DFT results

TiGeSi(010) surface (Fdd2, No. 43), 4.3 Å thick layer | RPBE | work function: 3.8 eV
In$_{2}$GaSb$_{2}$As (Imm2, No. 44) | r2SCAN+D4 | calculated E$_{gap}$: 0.0 eV